| crystal | space group | system | theory | remark | result |
|---|---|---|---|---|---|
| amorphous mixed oxide of indium, gallium and zinc in the atomic proportions 2:3:1 | - | In atom (bonded to 5 O; 3.53 Å from the defect) at an O vacancy holding two H (charge +2; as one H on metal and a hydroxyl; the missing O was bonded to 2 In and 1 Ga; nearest metals Ga at 1.8 Å, In at 2.1 Å, In at 2.5 Å, Ga at 2.9 Å and Zn at 3.1 Å) | r2SCAN meta-GGA | such values missed their lab check, which had only other elements; a learned potential made the glass | ¹¹⁵In NMR quadrupolar coupling parameter C_Q 309 MHz; asymmetry parameter η of the electric field gradient tensor 0.66 |
| α-cristobalite SiO2(101) with 4.9 single silanols per nm² | - | reaction O-AlMeCl* + H2O → O-AlMe(OH)* + HCl (co-reactant's ligand exchange; following O-H* + AlMe2Cl → O-AlMeCl* + CH4; the grafted Al is bonded to one O and one OH of the surface), 1.63 nm² cell | HSE06-D3(BJ)//r²SCAN+rVV10 with a ωB97M-V cluster correction | r2SCAN+rVV10 missed its lab check on barriers; a higher saddle may lie on the way | activation energy E$_{a}$ measured from the adsorbed state 1.36 eV; E$_{TS}$ relative to the separated reactants 0.26 eV; barrier of the reverse reaction (largest minimum-to-saddle energy rise) 0.39 eV |
| ordered GeSe$_{0.75}$S$_{0.25}$ | #2 | point defect $\mathrm{W_{Ge}}$, ordered alloy, host site 2i (neighbors: 1 × S, 2 × Se, ⟨d⟩ = 2.53 Å) | HSE06 hybrid DFT | spin-orbit coupling matters here, and is left out; less sure for a partly filled d or f shell | (0/+) CTL above the VBM 0.73 eV; (0/+) CTL below the CBM 0.73 eV; (-/0) CTL above the VBM 0.99 eV; (-/0) CTL below the CBM 0.48 eV |
| a-SiO$_{2}$/a-InGaZnO$_{4}$ interface with a nearby oxygen vacancy | - | 0.8 Å into the amorphous InGaZnO4 from interface 1, total charge +2, reaction: among the atoms of H in the O vacancy + H on a nearby anion, a step that breaks Zn-O, Zn-O, O-H and Si-H and forms Ga-O, Zn-O, Zn-O, O-H and Si-H | HISS | one path at one site in one model; a more direct path may be much lower; may include a change elsewhere in the stack; only one step of a longer route, starting from an intermediate; not checked against measurements | reverse barrier 1.04 eV |
| monoclinic HfO$_{2}$($\bar{1}$11) with a hydroxylated surface of 2.3 μ1-OH and 2.3 bridging OH per nm², onto which 6.1 HCl per nm² were added | - | recoil ejection of HCl from the surface, HCl kicked as a whole along the outward surface normal, no covalent bonds to the surface, Cl outermost, 1.31 nm² cell, 0 K | r²SCAN molecular dynamics | not checked against measurements | recoil energy at the ejection threshold 0.332 eV; threshold recoil energy / frozen-atom removal energy 0.88 |
| cubic GaAs | - | $\mathrm{Ga_{As}}$-$\mathrm{S_{As}}$ associate, charge -1, atom: Ga with 4 Ga at 2.35 to 2.37 Å, part of the defect | r²SCAN ΔSCF | such values missed their lab check, which had only other elements; one k-point can split like atoms by about 0.3 eV | binding-energy shift of the Ga 2p photoemission peak from its position in the defect-free material -1.97 eV; initial-state Ga 2p binding-energy shift with respect to the pristine crystal -1.58 eV; final-state contribution to the Ga 2p core-level shift relative to the perfect crystal -0.39 eV |
| adlayer of dmbd on Al/Ru-terminated RuAl(110) | - | 1.01 nm² cell, dmbd: 2,3-dimethylbutadiene | rev-vdW-DF2 | not checked against measurements | average adsorption energy per adsorbate at a coverage of 1.0 nm⁻² (negative if bound) -2.27 eV; average adsorption energy per adsorbate at a coverage of 2.0 nm⁻² (negative if bound) -1.87 eV; average adsorption energy per adsorbate at a coverage of 3.0 nm⁻² (negative if bound) -1.40 eV |
| β-Si$_{3}$N$_{4}$(0001) with 6.0 F per nm² alongside 6.0 NH per nm² | - | recoil ejection of NH from the surface, kick 25° from the outward normal at a random open azimuth to the group NH as a whole, which has 2 N-Si bonds to the surface and whose N lies 1.32 Å below the highest atom, 1.50 nm² cell at 0 K, one trajectory after a recoil of 11.47 eV | r²SCAN molecular dynamics | - | restoring force on NH at 5.43 fs 7.87 eV/Å; restoring force on NH at 11.43 fs 4.54 eV/Å; restoring force on NH at 20.79 fs 1.89 eV/Å; restoring force on NH at 32.24 fs -0.47 eV/Å; restoring force on NH at 42.5 fs -0.30 eV/Å; restoring force on NH at 53.44 fs 0.00 eV/Å |